Calculated properties

r2SCAN gives Bi$_6$Se$_2$S$_4$Te$_3$ (Cm) (remark: doubtful: it includes the strain energy of another functional's geometry) a mixing energy relative to Bi$_2$Se$_2$Te and Bi$_2$S$_2$Te in the R3m structure of 3.703 meV per atom.